Simulation summary

| compound | case | functional | remark | result |
|---|---|---|---|---|
| amorphous SiO2 with 4.1 OH/nm² | reaction OH* + CF3C2H4SH → C3H4F3S* + H2O, 1.45 nm² supercell | ωB97M-V//r2SCAN+rVV10 | r2SCAN+rVV10 missed its lab check on barriers; an unconfirmed saddle; one patch of a glass that a learned potential made; the slab has a lower form | activation barrier from the adsorbed state 1.61 eV; ΔETS (vs. separated reactants) 0.77 eV |
| otherwise H-terminated Si(001)-(2×1) | reaction GeH4(g) → GeH3* + H* (dissociative adsorption) at neighbouring atoms of two dimers in one row (bare Si and bare Si), 2.36 nm² surface cell | HSE06-D3(BJ)//r2SCAN+rVV10 | r2SCAN+rVV10 missed its lab check on barriers; the saddle may be that of another motion | activation energy from the adsorbed state 0.03 eV; relative energy of the transition state (zero = separated reactants) -0.21 eV; energy barrier of the reverse step 2.53 eV |